- PtNi7 [P-6m2, No. 187], +0.5% [11-20] uniaxial strain: r²SCAN magnetization M 0.7 Bohr magnetons per atom
- PuZn2 [P6/mmm, No. 191]: r²SCAN formation energy per atom -0.4 eV atom⁻¹
- RbPbGeO3F [P-6m2, No. 187]: mBJ directionally averaged hole effective mass (harmonic mean) 0.876 m0
- TaZn3 [P-6m2]: PET-OMat-S (machine-learned potential) bulk modulus B_0 99 GPa
- Sr2HfMoO6 [Fm-3m, No. 225], constrained to the Ba2HfMoO6 lattice: r²SCAN (remark: doubtful: the cells may be in different spin or electronic states, so their differences needn't come from the stated change) density of electronic states g(E) within roughly 0.2 eV on either side of the Fermi level 0.325 states/eV per atom
- PrMnTiSn2 [I-4m2, No. 119]: r²SCAN (remark: doubtful) formation energy per atom -0.5 eV atom⁻¹
- ordered Mo0.5W0.5O3 [P4mm, No. 99], -1.6% [110] uniaxial strain: r²SCAN average lateral strain 0.449 %
- AgSb2PSe2 [I-4m2, No. 119], constrained to the AgIn2PSe2 lattice: r2SCAN+rVV10 calculated energy band gap 0.0 eV